Simulation summary

| crystal | symmetry | case | functional | remark | result |
|---|---|---|---|---|---|
| HfAs(010) slab | Cmcm | - | DFT-r2SCAN | on (010), next to Hf | energy barrier for CO dissociation from the molecularly adsorbed state (r²SCAN) 0.22 eV; CO dissociated-state energy with the fragments next to each other (r2SCAN meta-GGA) -4.60 eV |
| La10Se19 | P42/n | - | DFT-HSE06 | - | calculated band gap E_g 1.05 eV |
| CdAlAsSe | R3m | - | HSE06+D3 | - | calculated smallest direct gap 2.16 eV; bandgap calculated with spin–orbit coupling (SOC) 2.04 eV; D_calc 4.98 g/cm3; energy relative to the most stable decomposition products 13 meV per atom |
| Pb3Ti2O7 | I4/mmm | - | r²SCAN+rVV10 | - | mean atomic volume 13.2 Å³/atom |
| Nb2Mn3Al | P63/mmc | spin-restricted | DFT-r2SCAN | - | D_calc 7.72 g/cm3; cohesive energy E_c 4.37 eV/atom; total DOS at the Fermi energy 1.218 per eV per atom |
| BaRhAl4 | Pmma | - | DFT-r2SCAN | - | bulk elastic modulus 58 GPa |
| chalcopyrite MgSnAs2 | - | - | DFT-r2SCAN | - | bulk elastic modulus 53 GPa |
| Ba2Mg2(PO4)2(SeO3) | P21/c | - | r²SCAN+U ΔSCF, scaled to measurement | - | predicted lowest Ce³⁺ 4f → 5d excitation energy 4.24 eV |
| Cu2CdSnTe3S(010) slab | Cm | - | r²SCAN+rVV10 | - | surface energy per unit area 0.58 J/m2 |
| Sc2NH | P3m1 | - | DFT-PBEsol | - | bulk elastic modulus 125 GPa |
| LaNi5Zn7 | Imm2 | - | DFT-r2SCAN | - | G 44 GPa; E 119 GPa |
| Y3Ag3Ga8(012) slab | Immm | - | DFT-r2SCAN | - | surface energy per unit area 1.06 J/m2 |